Calculated properties

wurtzite gallium nitride, F_i center, charge +1, C1 symmetry, local vibrational mode: the 2nd highest of 2, in a phonon gap by RPBE at r2SCAN's lattice (remark: its lab check passed, but had no case like this) => harmonic wavenumber 406 cm-1
alpha-quartz SiO2 (space group P3221), C on O's site next to Mg on Si's site, charge 0, C1 symmetry, local vibrational mode: the only one, mainly a stretch of O-C by HSE06 at r2SCAN's lattice (remark: its lab check passed, but had no case like this; the ground state's spin is unsure; may lie within the host's longitudinal optical band) => harmonic wavenumber 1340 cm-1
Si(110), with one H on each top Si atom, band of the Si-H stretch of SiH bonded to three Si (the lower in wavenumber of 2 such; one mode per cell) at the reacting site after the step Si-H* + SiMe3(NMe2) → Si-SiMe3* + HNMe2, 1.3 nm² cell by rev-vdW-DF2 (remark: the product may have lower forms) => harmonic wavenumber 2099 cm-1
beta-Si3N4 (space group P63/m), C on Si's site next to O on N's site, charge 0, Cs symmetry, local vibrational mode: the only one, mainly a stretch of N-C by PBEsol at r2SCAN's lattice (remark: may lie within the host's longitudinal optical band) => harmonic wavenumber 1185 cm-1
hydroxylated monoclinic HfO2(-111) slab carrying 2.3 bridging and 2.3 terminal OH groups per square nanometer, band of the antisymmetric deformation of CH3 bonded to Si (4 modes per cell) at the reacting site after the step O-H* + SiMe2(NMe2)2 → O-SiMe2(NMe2)* + HNMe2, computational cell 1.3 nm² in area by DFT-PBEsol (remark: such values missed their lab check in r2SCAN+rVV10; the product may have lower forms) => harmonic wavenumber (intensity-weighted mean) 1399 cm-1
α-Al2O3(0001) (hydroxylated, bridging OH: 15.3 nm⁻²), band of the bend of OH bonded to two Al (one mode per cell) at the reacting site after the step O-H* + SiH3(NSi2H6) → O-SiH3* + disilazane, computational cell 1.4 nm² in area by r2SCAN+rVV10 (remark: such values missed their lab check in r2SCAN+rVV10; the product may have lower forms) => harmonic wavenumber 873 cm-1, harmonic wavenumber with D in place of H 680 cm-1
4H-silicon carbide, N_C–H_i complex, 4H polytype, charge 0, Cs symmetry, local vibrational mode: the 3rd highest of 4 by RPBE at r2SCAN's lattice => harmonic wavenumber 1292 cm-1
zinc-blende SiGe, C_i center, an ordered alloy, charge 0, C2v symmetry, local vibrational mode: the 3rd highest of 3, mostly of atoms other than the defect's C by DFT-r2SCAN => harmonic wavenumber 479 cm-1, harmonic wavenumber (64-site cell, one k-point) 484 cm-1